* WIr (Pmma), (001) surface: r²SCAN adsorption energy of whole H2O in r2SCAN -0.95 eV
* ZnHfN2 (P3m1), neutral Hf vacancy: r²SCAN change of the net moment by a vacancy 0.00 μB